Simulation summary

r2SCAN+rVV10 predicts that the reaction O-[C3H9Si]* + HfCl4 → O-HfCl3* + [C3H9Si]Cl at a full inhibitor layer of (dimethylamino)trimethylsilane (bound by SiMe3(NMe2) + H* → SiC3H9* + C2H7N; 3.1 per nm²) on hydroxylated monoclinic HfO2(-111), with 2.3 terminal OH and 2.3 bridging OH per nm² (1.31 nm² cell) has a transition-state Bader charge of the reacting O atom of -1.48 e, a transition-state Bader charge of the reacting Si atom of 3.08 e, a transition-state Bader charge of the reacting Hf atom of 2.41 e and a transition-state Bader charge of the reacting Cl atom of -0.61 e.